DFT results

PBEsol gives the (11-20) surface of MgZn2O3 (P3m1, trigonal) (d_slab = 9.7 Å) a mean NN distance of 1.924 Å, a geometric slab thickness excluding atomic radii of 8.112 Å and a minimum atomic pair distance r_min of 1.847 Å.

LDA+U predicts that the (11-20) surface of ordered Mg0.2Zn0.8S (R3m, rhombohedral) (d_slab = 7.8 Å) (remark: doubtful: it includes the strain energy of another functional's geometry) has a surface energy γ of 0.63 J m⁻².

LDA predicts that a (010) film of TiAl2 (approx. thickness 12 Å, Ir instead of the outermost Al) has an electronic density of states near the Fermi level (within about 0.2 eV) of 0.770 states/eV per atom.

PBE+D3 predicts that the (001) surface of low cristobalite (SiO2) (d_slab = 8.8 Å) has a valence band maximum below the vacuum level of 8.07 eV. Measurements on SiO2 (amorphous) find an ionisation energy of 9.4 eV.

PBE gives ScGa2AlO6 (R3, rhombohedral) a unit cell dimension a of 5.072 Å and a length of lattice vector c of 13.71 Å.

PBE predicts that a (010) film of V2O5 (approx. thickness 12 Å, S instead of the outermost O) has a valence band maximum below the vacuum level of 6.60 eV.

PBE predicts that the neutral Mg self-interstitial in La2MgIn9 (P-3m1, trigonal) (36-atom supercell) has an electronic density of states near the Fermi level (within about 0.4 eV) of 0.525 states/eV per atom.

rev-vdW-DF2 predicts that a sheet of ordered InBr0.5I0.5 (Amm2, orthorhombic) (1 layer thick) has a hole eff. mass (directional harmonic avg.) of 0.389 m₀.